| compound | space group | system | theory | remark | result |
|---|---|---|---|---|---|
| HfO4Zr | #7 | tantalum–vacancy complex (Ta_Hf–V_O), polar orthorhombic phase, Hf and Zr in alternate (001) planes, charge -2, spin 1/2, on the O site with 1 Hf and 2 Zr at a mean 2.11 Å, about C1 symmetry, nucleus: O with 2 Hf at 2.13 to 2.24 Å and 2 Zr at 2.16 to 2.24 Å, 5.15 Å from the atom with the most spin | r2SCAN on HSE06 geometries | - | quadrupole coupling eQVzz/h of ¹⁷O -1.39 MHz; net spin on the atom (in its Voronoi cell) 0.009 electrons |
| monoclinic ZrO2 | P21/c | Si on Zr's site next to Ta on Zr's site, charge 0, spin 1/2, about C1 symmetry, nucleus: O with 1 Si at 1.67 Å and 2 Zr at 2.12 to 2.20 Å, 1.67 Å from the atom with the most spin | r2SCAN on HSE06 geometries | this charge is never the stable one | quadrupole coupling eQVzz/h of ¹⁷O -2.71 MHz; net spin on the atom (in its Voronoi cell) 0.052 electrons |
| monoclinic HfO2 | P21/c | Ba on Hf's site next to a vacancy of O, charge -1, spin 1/2, on the O site with 3 Hf at a mean 2.08 Å, about C1 symmetry, nucleus: O with 4 Hf at 2.14 to 2.29 Å, 2.14 Å from the atom with the most spin | r2SCAN on HSE06 geometries | - | quadrupole coupling eQVzz/h of ¹⁷O -0.88 MHz; net spin on the atom (in its Voronoi cell) 0.019 electrons |
| α-quartz GeO2 | - | hafnium–hafnium complex (Hf_Ge–Hf_Ge), charge +1, spin 1/2, about C1 symmetry, nucleus: O with 2 Hf at 2.09 to 2.13 Å, with the most spin | r2SCAN on HSE06 geometries | a lower, rearranged state exists | quadrupole coupling eQVzz/h of ¹⁷O -13.4 MHz; net spin on the atom (in its Voronoi cell) 0.794 electrons |
| α-Al2O3 | R-3c | Mg on Al's site next to interstitial Cu, charge -1, spin 1/2, about C3 symmetry, nucleus: O with 4 Al at 1.81 to 2.00 Å, 4.38 Å from the atom with the most spin, mean of 3 alike | r2SCAN on HSE06 geometries | this charge is never the stable one; the sign means little, as η is near 1 | quadrupole coupling eQVzz/h of ¹⁷O -2.14 MHz |
| O4SiZr | #141 | vacancy on the zirconium sublattice (V_Zr), charge -1, spin 1/2, about C1 symmetry, nucleus: O with 1 Si at 1.63 Å and 2 Zr at 2.13 to 2.34 Å, 2.76 Å from the atom with the most spin | r2SCAN on HSE06 geometries | this charge is never the stable one; the state is in doubt; the sign means little, as η is near 1 | quadrupole coupling eQVzz/h of ¹⁷O 2.58 MHz |
| β-Ga2O3 | C2/m | Fe on Ga's site next to Ge on Ga's site, charge 0, spin 2, on the Ga site with 4 O at a mean 1.84 Å and the Ga site with 6 O at a mean 2.00 Å, about C1 symmetry, nucleus: O with 3 Ga at 1.85 to 2.06 Å and 1 Fe at 2.09 Å, 2.09 Å from the atom with the most spin, mean of 2 alike | PBEsol on HSE06 geometries | the sign means little, as η is near 1 | quadrupole coupling eQVzz/h of ¹⁷O 2.83 MHz |
| hafnon (HfO4Si) | - | boron–vacancy complex (B_Si–V_O), charge +2, spin 1/2, about Cs symmetry, nucleus: O with 1 B at 1.41 Å and 1 Hf at 2.25 Å, with the most spin | r2SCAN on HSE06 geometries | - | quadrupole coupling eQVzz/h of ¹⁷O -7.16 MHz; net spin on the atom (in its Voronoi cell) 0.614 electrons |
| hexagonal La2O3 | P-3m1 | Zr on La's site next to a vacancy of O, charge -2, spin 3/2, on the O site with 4 La at a mean 2.39 Å, about C3v symmetry, nucleus: O with 5 La at 2.44 to 2.80 Å, 5.24 Å from the atom with the most spin, mean of 3 alike | r2SCAN on HSE06 geometries | - | quadrupole coupling eQVzz/h of ¹⁷O 0.74 MHz; net spin on the atom (in its Voronoi cell) -0.005 electrons |
| zincite (OZn) | - | lithium–vacancy complex (Li_Zn–V_Zn), charge -1, spin 1, about C1 symmetry, nucleus: O with 3 Zn at 2.00 to 2.02 Å, 3.68 Å from the atom with the most spin | r2SCAN on HSE06 geometries | - | quadrupole coupling eQVzz/h of ¹⁷O -6.26 MHz; net spin on the atom (in its Voronoi cell) 0.538 electrons |
| B1 MgO | - | aluminum–vacancy complex (Al_Mg–V_Mg), charge +1, spin 1, about C2v symmetry, nucleus: O with 6 Mg at 2.08 to 2.16 Å, 2.93 Å from the atom with the most spin, mean of 4 alike | r2SCAN on HSE06 geometries | - | quadrupole coupling eQVzz/h of ¹⁷O -0.77 MHz; net spin on the atom (in its Voronoi cell) 0.037 electrons |
| cassiterite (O2Sn) | - | palladium dopant on a tin site (Pd_Sn), charge -1, spin 1/2, about C2h symmetry, nucleus: O with 1 Pd at 2.04 Å and 2 Sn at 2.05 Å, 2.04 Å from the atom with the most spin, mean of 2 alike | r2SCAN on HSE06 geometries | - | quadrupole coupling eQVzz/h of ¹⁷O 7.83 MHz; net spin on the atom (in its Voronoi cell) 0.014 electrons |